DFT results

reaction between adsorbed H2O and one oxygen adatom giving 2 surface-bound OH species on the silicon-terminated (110) face of Mo3Si / harmonic transition-state theory on RPBE//rev-vdW-DF2 / lg(k_rev/s⁻¹) at 300 °C, site-normalised, unit coverages 6.6
reaction AlH(Me-amd)* → Al(Me-amd)* + H* on Al/Co-terminated CoAl(110), Me-amd: N,N'-dimethylacetamidinate / harmonic transition-state theory on RPBE//rev-vdW-DF2 / lg(k_rev/s⁻¹) at 300 °C, site-normalised, unit coverages 12.2
reaction Mo((CH3)3CN)2Cl2* + Al(CH3)3* → Mo((CH3)3CN)2Cl* + Al(CH3)3Cl* on Mo(110) / harmonic transition-state theory on optB88-vdW//rev-vdW-DF2 (remark: the same calculation in rev-vdW-DF2 missed its lab check on barriers; a pose with a barely broken bond is lower; only an estimate, as no saddle converged) / lg(k_rev/s⁻¹) at 300 °C, site-normalised, unit coverages 10.0
Mo(NH2)Cl2* → Mo(NH2)Cl* + Cl* on the Mo/N-terminated β-Mo2N(001) surface / harmonic transition-state theory on r2SCAN+rVV10//rev-vdW-DF2 (remark: the same calculation in rev-vdW-DF2 missed its lab check on barriers; the program warned about an electronic state) / lg(k_rev/s⁻¹) at 300 °C, site-normalised, unit coverages 10.4
the reaction IrCl3* + B* → IrCl2* + BCl* on Ir(111) / harmonic transition-state theory on RPBE//rev-vdW-DF2 (remark: a bond is so stretched that an adsorbate may be little more than its pieces) / lg(k_rev/s⁻¹) at 300 °C, site-normalised, unit coverages -5.7
the reaction AlH(CH3)2Cl* + Ir(CO)3* → Al(CH3)2Cl* + IrH(CO)3* on Al/Ir-terminated IrAl(110) / harmonic transition-state theory on RPBE//rev-vdW-DF2 / lg(k_rev/s⁻¹) at 300 °C, site-normalised, unit coverages 6.0
the reaction Rh(cyclo[CH2CHCHCHCHCH])(EtCp)* → Rh(EtCp)* + cyclo[CH2CHCHCHCHCH]* on Rh(211) / harmonic transition-state theory on r2SCAN+rVV10//rev-vdW-DF2 (remark: the same calculation in rev-vdW-DF2 missed its lab check on barriers; the slab's lower magnetic state isn't used) / lg(k_rev/s⁻¹) at 300 °C, site-normalised, unit coverages 6.2
surface reaction Al(CH3CH(CH2)CH3)2(ads) + RhF6(ads) → Al(CH3CH(CH2)CH3)2F(ads) + RhF5(ads) on Al/Rh-terminated RhAl(110) / harmonic transition-state theory on r2SCAN+rVV10//rev-vdW-DF2 (remark: the same calculation in rev-vdW-DF2 missed its lab check on barriers; further bonds break past the saddle) / lg(k_rev/s⁻¹) at 300 °C, site-normalised, unit coverages -23.4